DFT results

| compound | symmetry | system | method | result |
|---|---|---|---|---|
| Cs2PbBr4 | C2/m | +1% biaxial strain in the (010) plane | r²SCAN | distance from lead to the furthest atom in its first coordination sphere 3.068 Å; out-of-plane strain ε_⊥ for the (010) orientation -0.816 % |
| hexagonal Mg7Sn | P-6m2, #187 | - | GGA-PBEsol | electrical resistivity at 300 K 13.9 μΩ cm |
| BaZrP2 | R-3m | - | r²SCAN | ΔH_f -1.36 eV per atom |
| rhombohedral In2NSb | R3m, #160 | - | GGA-PBEsol | ΔH_f 0.15 eV per atom |
| anti-ReO3-type Na3N | - | - | MACE-MPA-0 (machine-learned potential) | ΔH_f 0.19 eV per atom |
| Mg3Be2CdTe6 | Cm | - | GGA-PBEsol | electron effective mass 0.17 mₑ |
| CdHgSe2 | P4/mmm | - | GGA-PBEsol | lowest optical phonon frequency at Γ (imaginary shown as negative) 39.85 1/cm |
| orthorhombic ordered Mg0.25Cd0.5Zn0.25Te | Pmm2, #25 | - | HSE | ΔH_f -0.71 eV per atom |